DFT results

EAM (force field) gives the PtPd3Ag2 (001) surface (P2_1/m, monoclinic) (8.4 Å film) a surface energy of 1.42 J/m^2.

HSE06 gives the MgLa2Cu2 (101) surface (P4/mbm, tetragonal) (5.2 Å film) (remark: doubtful: it includes the strain energy of another functional's geometry) a surface energy of 0.98 J/m^2.